| Crystal | Symmetry | Theory | Formation energy per atom [eV atom⁻¹] |
|---|---|---|---|
| PuHBr2 | #160 | r²SCAN+rVV10 | -1.55 |
| (TeCl3)(AsF6) | #14 | r²SCAN+rVV10 | -1.81 |